Within MACE-MPA-0+D3(BJ) (machine-learned potential), ordered AlAs0.875Sb0.125 (space group R3) is found to have an incompressibility of 69 GPa.
Within SevenNet-l3i5 (machine-learned potential), Cu2AuIn4 (space group C2/m) is found to have an incompressibility of 61 GPa.
Within HISS, LiAgSc2Se4 (space group I-4) is found to have an incompressibility of 40 GPa.
Ta3Pb (space group I-42m) was studied in PET-MAD-S 1.6 (machine-learned potential), where its incompressibility equals 138 GPa.
Rb2MgH4 (space group I4/mmm) (at the lattice parameters of Cs2MgH4) was studied in PBEsol, where its incompressibility equals 10 GPa.
Within PBEsol, MgAu2CoC (space group P4/mmm) (on the lattice of MgRh2CoC) is found to have an incompressibility of 292 GPa.
Within SevenNet-l3i5 (machine-learned potential), Pt5Cu7 (space group Cmmm) is found to have an incompressibility of 198 GPa.
Ti2HfIr2CoAl2 (space group P-4m2) was studied in r2SCAN, where its incompressibility equals 190 GPa.
Within PET-OMAD-S (machine-learned potential), Al4NP2As (space group Pm) is found to have an incompressibility of 93 GPa.
Co3Ni2 (space group P4/mmm) was studied in EAM (force field), where its incompressibility equals 179 GPa.
Zr2Pd7 (space group C2/m) was studied in MACE-MPA-0 (machine-learned potential), where its incompressibility equals 160 GPa.
Within LDA, KBiSTe (space group R3m) is found to have an incompressibility of 38 GPa.